We ran r²SCAN on MgRh2Al (space group P4/mmm) and found that its unscreened plasma energy of free electrons is 6.15 eV, its least unscreened plasma energy over polarisations is 5.91 eV, its lowest plasmon is 18.63 eV, its plasmonic quality −ε1/ε2 at 633 nm is 0.24, its sunlight absorbed by an opaque piece is 39 % and its daylight through a 10 nm film is 31 %.
We ran r²SCAN on tetragonal Sn₄IrRh₃Sr₂ (space group P4̄m2) and found that its unscreened plasma energy of free electrons is 3.67 eV, its least unscreened plasma energy over polarisations is 2.29 eV, its lowest plasmon is 12.31 eV, its plasmonic quality −ε1/ε2 at 633 nm is 0.47, its sunlight absorbed by an opaque piece is 38 % and its daylight through a 10 nm film is 36 %.
We ran r²SCAN on cubic GaSc₃O (space group Pm3̄m) and found that its unscreened plasma energy of free electrons is 3.64 eV, its lowest plasmon is 9.31 eV, its interband onset is 0.47 eV, its plasmonic quality −ε1/ε2 at 633 nm is 0.03, its sunlight absorbed by an opaque piece is 48 % and its daylight through a 10 nm film is 21 %.
We ran r²SCAN on tetragonal InAg₂CaS₄ (space group I4̄2m) and found that its unscreened plasma energy of free electrons is 2.92 eV, its least unscreened plasma energy over polarisations is 0.37 eV, its lowest plasmon is 1.26 eV, its interband onset is 1.44 eV, its width of clear window above plasmon is 0.18 eV and its sunlight absorbed by an opaque piece is 73 %.
We ran r²SCAN on orthorhombic Zn₅Cu₅Zr₂ (space group Pmmm) and found that its unscreened plasma energy of free electrons is 4.27 eV, its least unscreened plasma energy over polarisations is 3.63 eV, its lowest plasmon is 13.63 eV, its plasmonic quality −ε1/ε2 at 633 nm is 0.60, its sunlight absorbed by an opaque piece is 38 % and its daylight through a 10 nm film is 34 %.
When CaHf2P3 (space group P-3m1) is calculated with r²SCAN, the unscreened plasma energy of free electrons is 3.88 eV, the least unscreened plasma energy over polarisations is 2.23 eV, the lowest plasmon is 18.15 eV, the sunlight absorbed by an opaque piece is 57 %, the daylight through a 10 nm film is 49 % and the width of hyperbolic range is 0.23 eV.
When cubic Pd₂₀Mg₃Si₆ (space group Fm3̄m) is calculated with r²SCAN, the unscreened plasma energy of free electrons is 3.20 eV, the lowest plasmon is 16.91 eV, the plasmonic quality −ε1/ε2 at 633 nm is 0.58, the sunlight absorbed by an opaque piece is 37 %, the daylight through a 10 nm film is 34 % and the mean interband ε2 from 800 to 2500 nm is 46.
When tetragonal GaAu₄Cu₄ (space group I4/mmm) is calculated with r²SCAN, the unscreened plasma energy of free electrons is 7.47 eV, the least unscreened plasma energy over polarisations is 7.36 eV, the plasmonic quality −ε1/ε2 at 633 nm is 2.0, the sunlight absorbed by an opaque piece is 21 %, the daylight through a 10 nm film is 42 % and the width of hyperbolic range is 0.00 eV.
We ran r2SCAN+rVV10 on orthorhombic AsTe₂ (space group Pnma) and found that its unscreened plasma energy of free electrons is 5.88 eV, its least unscreened plasma energy over polarisations is 0.82 eV, its lowest plasmon is 6.91 eV, its sunlight absorbed by an opaque piece is 39 %, its daylight through a 10 nm film is 30 % and its width of hyperbolic range is 1.43 eV.
We ran r²SCAN on cubic Zn₁₃Ca (space group Fm3̄c) and found that its unscreened plasma energy of free electrons is 3.67 eV, its plasmonic quality −ε1/ε2 at 633 nm is 0.16, its sunlight absorbed by an opaque piece is 31 %, its daylight through a 10 nm film is 9 % and its mean interband ε2 from 800 to 2500 nm is 53.
We ran r²SCAN on tetragonal Al₄Au₃Y₂Si (space group P4̄m2) and found that its unscreened plasma energy of free electrons is 4.79 eV, its least unscreened plasma energy over polarisations is 3.33 eV, its lowest plasmon is 14.28 eV, its sunlight absorbed by an opaque piece is 40 %, its daylight through a 10 nm film is 24 % and its width of hyperbolic range is 0.00 eV.
When tetragonal AuAg₃La (space group I4mm) is calculated with r²SCAN, the unscreened plasma energy of free electrons is 4.37 eV, the least unscreened plasma energy over polarisations is 4.12 eV, the lowest plasmon is 8.04 eV, the plasmonic quality −ε1/ε2 at 633 nm is 0.76, the sunlight absorbed by an opaque piece is 33 % and the daylight through a 10 nm film is 40 %.
When orthorhombic AuPdHf (space group Cmmm) is calculated with r²SCAN, the unscreened plasma energy of free electrons is 4.00 eV, the least unscreened plasma energy over polarisations is 3.44 eV, the lowest plasmon is 11.42 eV, the sunlight absorbed by an opaque piece is 55 %, the daylight through a 10 nm film is 32 % and the width of hyperbolic range is 0.00 eV.
When Sr2AuGa7 (space group P4mm) is calculated with r²SCAN, the unscreened plasma energy of free electrons is 4.87 eV, the least unscreened plasma energy over polarisations is 3.41 eV, the lowest plasmon is 13.27 eV, the plasmonic quality −ε1/ε2 at 633 nm is 0.13, the sunlight absorbed by an opaque piece is 37 % and the daylight through a 10 nm film is 20 %.
When orthorhombic Zn₂Ir₂B (space group Cmcm) is calculated with r²SCAN, the unscreened plasma energy of free electrons is 3.44 eV, the least unscreened plasma energy over polarisations is 1.73 eV, the lowest plasmon is 21.94 eV, the sunlight absorbed by an opaque piece is 49 %, the daylight through a 10 nm film is 28 % and the width of hyperbolic range is 0.00 eV.
When Ba3Pd2Pt7 (space group R-3m) is calculated with r²SCAN, the unscreened plasma energy of free electrons is 2.85 eV, the least unscreened plasma energy over polarisations is 1.29 eV, the lowest plasmon is 11.46 eV, the plasmonic quality −ε1/ε2 at 633 nm is 0.02, the sunlight absorbed by an opaque piece is 43 % and the daylight through a 10 nm film is 22 %.